crystal; functional; separation work [J/m²]; shortest cross-interface distance d_min [angstrom]; interfacial dipole shift [eV]
tetragonal Ga₂AsP(112) [zincblende (110)]/tetragonal ZnSnP₂(110) stack, coincidence cell 3; r2SCAN+rVV10; 1.88; 2.34; -0.01
I-42d CdSnAs2(110) on P-4m2 AlInAs2(112) [zincblende (110)], fit 2; r2SCAN+rVV10; 1.46; 2.43; -0.04